DFT results

r2SCAN predicts that TiThSi₃ (space group P6₃/mmc, no. 194) has a modulus of rigidity of 83 GPa and a Young modulus of 204 GPa.
r²SCAN+rVV10 gives Cu₄PtZr (space group F4̄3m, no. 216) a modulus of rigidity of 79 GPa and a Young modulus of 209 GPa.
r2SCAN predicts that ScPt2 (space group I41/amd) has a modulus of rigidity of 83 GPa and a Young modulus of 217 GPa.
r2SCAN gives Ag3V4O12 (space group P2/c) a modulus of rigidity of 11 GPa and a Young modulus of 30 GPa.
PBEsol gives GaFe₃Si₂ (space group P6/mmm, no. 191) a modulus of rigidity of 103 GPa and a Young modulus of 259 GPa.
PBEsol predicts that HfCoP (space group Pnma) has a modulus of rigidity of 134 GPa and a Young modulus of 335 GPa.
r2SCAN predicts that ReMo₈Sc₁₅O₄₈ (space group Fmm2, no. 42) has a modulus of rigidity of 90 GPa and a Young modulus of 235 GPa.
r2SCAN gives AsIO5 (space group Cc) a modulus of rigidity of 14 GPa and a Young modulus of 38 GPa.